Simulation summary

Within PBEsol, orthorhombic TiZrHf2O8 [Cmm2] (-1.2% biaxial strain in the (001) plane) is found to have a strain energy Es of 3.994 meV per atom and a mean in-plane stress (negative in compression) of -4.509 GPa.
tetragonal Ga2MgSiAs4 [I-42m] was studied in PBEsol, where its formation energy from the elements equals -0.29 eV atom⁻¹.